DFT results

[PBEsol] Si4 Ti3 Zr1 [#6]: D(E) averaged from about 0.4 eV below to about 0.4 eV above E_F = 0.412 states/eV per atom
[r2SCAN] C3 Ge1 Si4 [#215], B atom occupying a Si lattice site (BSi), 1 in every 32 substituted (remark: doubtful): D(E) averaged from about 0.4 eV below to about 0.4 eV above E_F = 0.133 states/eV per atom
[PBE] fcc cobalt, neutral monovacancy (VCo), 27-atom host supercell: D(E) averaged from about 0.4 eV below to about 0.4 eV above E_F = 1.123 states/eV per atom, spin polarization near the Fermi level = -66.24 %, total spin magnetic moment of the cell = 42.91 μB, highest spin magnetic moment among all atomic sites = 1.700 μB
[LDA] monoclinic molybdenum ditelluride: D(E) averaged from about 0.4 eV below to about 0.4 eV above E_F = 0.377 states/eV per atom
[PBEsol] CrSi2 (chromium disilicide) [#139], vanadium atom occupying a Cr lattice site, 1 in every 9 substituted (remark: doubtful): D(E) averaged from about 0.4 eV below to about 0.4 eV above E_F = 0.231 states/eV per atom
[PBEsol] epsilon-Ag3Sn: D(E) averaged from about 0.4 eV below to about 0.4 eV above E_F = 0.282 states/eV per atom
[PBE] rock-salt niobium carbide: D(E) averaged from about 0.4 eV below to about 0.4 eV above E_F = 0.355 states/eV per atom
[PBE] Al3 Cu1 [#12], Ga atom occupying an Al lattice site (GaAl) (next to 8 Al and 4 Cu), 2.08% Ga doping: D(E) averaged from about 0.4 eV below to about 0.4 eV above E_F = 0.322 states/eV per atom